{"compound": "CuPt-ordered In0.5Ga0.5Sb", "system": "(11-20) facet, 8.9 Å film", "method": "PET-OMAD-S (machine-learned potential)", "E_surf [J/m²]": 0.43}
{"compound": "IrPt3", "space_group": "P4/nmm", "system": "(100) surface, 8.2 Å film", "method": "HSE06", "remark": "doubtful: it includes the strain energy of another functional's geometry", "E_surf [J/m²]": 2.37}
{"compound": "CaZnSi", "space_group": "P63/mmc", "system": "(11-20) surface, 10.4 Å film", "method": "r2SCAN", "E_surf [J/m²]": 1.25}
{"compound": "SrAg2Te2", "space_group": "C2/c", "system": "(001) surface, 13.5 Å film", "method": "HSE06", "E_surf [J/m²]": 0.12}
{"compound": "orthorhombic LaNi2GeN", "space_group": "Cmcm", "system": "(100) facet, 3.7 Å film", "method": "HSE06", "remark": "doubtful: it includes the strain energy of another functional's geometry", "E_surf [J/m²]": 1.32}
{"compound": "tetragonal Ag5Cu4", "space_group": "I4/mmm", "system": "(110) facet, 8.0 Å film", "method": "PBEsol", "E_surf [J/m²]": 1.31}
{"compound": "monoclinic Tl2RuCl2Br4", "space_group": "C2/m", "system": "(001) facet, 11.6 Å film", "method": "r2SCAN", "E_surf [J/m²]": 0.09}
{"compound": "tetragonal AgBiF4", "space_group": "I41md", "system": "(110) facet, 10.8 Å film", "method": "HISS+SOC", "remark": "doubtful: it includes the strain energy of another functional's geometry", "E_surf [J/m²]": 0.14}